Simulation summary

Task: estimate the HISS result for O vacancy near the amorphous ZrO2/amorphous Al2O3 interface (site with 2 Al and 1 Zr neighbors in amorphous Al2O3, 0.1 Å away from interface 1) (remark: one site in one model; one charge is only metastable; the glass itself may hold the carrier; the same calculation in HSE06 missed its lab check).
Answer: thermodynamic transition level ε(-1/-2) relative to the valence band maximum of amorphous ZrO2 5.95 eV

Q: What does TASK give for an O vacancy with added 2 H near the interface of amorphous ZrO2 on amorphous SiO2 (1.2 Å into the amorphous ZrO2 from interface 1) (remark: one site in one model; the passivant doesn't stay bonded at the defect; the defect moves or rebonds away from this site; a nearby site is lower; a lower state of another sort isn't counted; the same calculation in HSE06 missed its lab check)?
A: The thermodynamic transition level ε(+4/+2) relative to the valence band maximum of amorphous ZrO2 is 2.43 eV.